{"compound": "BaO6SrWZn", "space_group": "F-43m", "method": "r2SCAN+rVV10", "ΔEf [eV/atom]": -2.76}